DFT results

compound & symmetry & case & theory & result \\
\hline
Mg2CoF6 & P42/mnm & element: Co & PBEsol+U+V & mean U by linear response 6.73 eV; mean V to the ligands by linear response 1.35 eV; d share of the valence-band top by PBEsol+U+V 51 % \\
MgCo₂S₄ (magnesium cobalt sulfide) & Fd3̄m & - & r2SCAN & volume 16.6 Å³ per atom \\